First-principles data

oxygen interstitial near the heterointerface of an amorphous Hf0.5Zr0.5O2 film on amorphous SiO2 (a-Hf0.5Zr0.5O2, 4.0 Å from interface 1, neighbours 3 Hf + 1 O at q = +2, 1 Hf + 1 Si at q = -2) was studied in r²SCAN (remark: one site in one model; shallow levels aren't counted; includes a wider rearrangement of the stack; a charge that is stable in HSE06 wasn't tried in r2SCAN; the defect moves or rebonds away from this site; its depth differs with its charge), where its equilibrium trap charge state with E_F at E_v of a-Hf0.5Zr0.5O2 equals 0.00 e and its thermodynamically stable charge state for E_F at the a-Hf0.5Zr0.5O2 CBM equals -2 e.